Simulation summary

When Ba₂NiPdNH [Pmmm, orthorhombic] is calculated with r²SCAN, the net magnetic moment is 0.00 μB/atom.
We ran r²SCAN on Ca2CuIn [Fmmm] and found that its net magnetic moment is 0.00 μB/atom.
We ran r²SCAN on MnZrN2 [P3m1] and found that its net magnetic moment is 0.00 μB/atom.
We ran r²SCAN on Sc₅Co₄Pd₆Al₄Sb [I4̄, tetragonal] and found that its net magnetic moment is 0.00 μB/atom.
We ran r²SCAN+rVV10 on Bi₂CoTe₅ [P1, triclinic] and found that its net magnetic moment is 0.00 μB/atom.
We ran r²SCAN on V₂Sn [I4/mmm, tetragonal] and found that its net magnetic moment is 0.00 μB/atom.
We ran r²SCAN on Sr₄S₃ [R3̄m, rhombohedral] and found that its net magnetic moment is 0.00 μB/atom.
When Sr₂NiGa₅Si [Pma2, orthorhombic] is calculated with r²SCAN, the net magnetic moment is 0.00 μB/atom.